Calculated properties

PET-OMat-S (machine-learned potential) run on K₂MoAgBr₆ (Fm-3m) finished: energy of formation = -1.1 eV/atom